formula, case, theory, remark, Bader charge of the Sn atom [e], total Bader charge of the ligands [e], outward atomic displacement of Sn [Å], shortest tin–surface bond length [Å], no. of Sn-surface bonds left
(001) SnF4 surface, "top Sn atom (originally bonded to 6 F) carrying 3 I (the surface has 3 F fewer), 1.65 nm² cell", r2SCAN+rVV10, a state may be metastable, 1.71, -0.52, 1.80, 2.07, 2